First-principles data

[HSE06 on r2SCAN geometries] amorphous InGaZnO4, Zn atom (bonded to 5 O; to 6 O without the defect; 3.79 Å from the defect) at an O vacancy (charge +2; the missing O was bonded to 2 Ga and 1 Zn; nearest metals Zn at 1.6 Å, Ga at 2.3 Å, Ga at 2.3 Å, Ga at 2.6 Å and Ga at 3.2 Å) (remark: such values missed their lab check; a learned potential made the glass; the sign means little, as η is near 1): ⁶⁷Zn quadrupolar coupling constant C_Q = -18.0 MHz
[HSE06 on r2SCAN geometries] a-InGaZnO (In:Ga:Zn = 1:3:6), Zn atom (bonded to 3 O; 3.74 Å from the defect) at interstitial H (charge -1; as H on metal; nearest metals Ga at 1.7 Å, Zn at 1.8 Å, Ga at 2.2 Å, Ga at 2.6 Å and In at 3.5 Å) (remark: such values missed their lab check; a learned potential made the glass; usually not the lowest form at this charge): ⁶⁷Zn quadrupolar coupling constant C_Q = 59.5 MHz
[HSE06 on r2SCAN geometries] amorphous indium zinc oxide with an atomic In:Zn ratio of 1:3, Zn atom (bonded to 5 O; to 4 O without the defect; 2.72 Å from the defect) at interstitial H (charge -1; as a hydroxyl; nearest metals Zn at 2.3 Å, Zn at 2.4 Å, Zn at 2.5 Å, Zn at 2.7 Å and Zn at 2.9 Å) (remark: such values missed their lab check; a learned potential made the glass; it may ionize in a larger cell; metals trap two of the electrons, and in HSE06 such forms are almost never as stable as charge +1; includes a lasting rearrangement of the glass; the sign means little, as η is near 1): ⁶⁷Zn quadrupolar coupling constant C_Q = 14.3 MHz
[LAK on r2SCAN geometries] amorphous In-Ga-Zn oxide (In:Ga:Zn = 2:1:1), Zn atom (bonded to 4 O; 2.44 Å from the defect) at interstitial H (charge -1; as a hydroxyl; nearest metals Zn at 2.4 Å, Zn at 2.5 Å, In at 2.6 Å, In at 2.8 Å and In at 3.0 Å) (remark: such values missed their lab check; a learned potential made the glass; metals trap two of the electrons, and in HSE06 such forms are almost never as stable as charge +1): ⁶⁷Zn quadrupolar coupling constant C_Q = 18.7 MHz
[HSE06 on r2SCAN geometries] a-InGaZnO (In:Ga:Zn = 3:1:1), Zn atom (bonded to 4 O; 3.30 Å from the defect) at an O vacancy (charge +2; the missing O was bonded to 2 In, 1 Ga and 1 Zn; nearest metals Zn at 2.1 Å, In at 2.4 Å, Ga at 2.5 Å, In at 2.7 Å and Zn at 3.3 Å) (remark: such values missed their lab check; a learned potential made the glass; includes a lasting rearrangement of the glass): ⁶⁷Zn quadrupolar coupling constant C_Q = 20.4 MHz
[LAK on r2SCAN geometries] a-InGaZnO (In:Ga:Zn = 3:1:2), Zn atom (bonded to 4 O at 1.94 to 2.00 Å) (the higher in coupling of 2 such), defect-free, quenched sample 2 (remark: such values missed their lab check; a learned potential made the glass): ⁶⁷Zn quadrupolar coupling constant C_Q = 30.8 MHz